Compound, Symmetry, System, Method, Remark, Zr-91 spin-dipolar hyperfine constant A_dip (A∥ = A_iso + 2A_dip) [MHz]
HZO, Pc, "substitutional fluorine impurity at the oxygen site neighboring a substitutional tungsten impurity at the hafnium site (FO–WHf), polar orthorhombic phase, Hf and Zr in alternate (001) planes, charge -1, spin 1, on the O site with 2 Hf and 1 Zr at a mean 2.11 Å, about C1 symmetry, nucleus: Zr with 7 O at 2.07 to 2.34 Å and 1 W at 2.81 Å, 2.81 Å from the atom with the most spin", HSE06, hardly checked against measurements for such a metal; the isotropic part lacks core polarization, 1.83
monoclinic zirconia, P2_1/c, "substitutional chlorine impurity at the oxygen site neighboring a substitutional lanthanum impurity at the zirconium site (ClO–LaZr), charge -1, spin 1/2, on the O site with 3 Zr at a mean 2.09 Å, about C1 symmetry, nucleus: Zr with 7 O at 2.05 to 2.28 Å, 5.57 Å from the atom with the most spin", PBEsol on HSE06 geometries, "hardly checked against measurements for such a metal; the orbital term is left out, and may be large; the isotropic part lacks core polarization", 0.45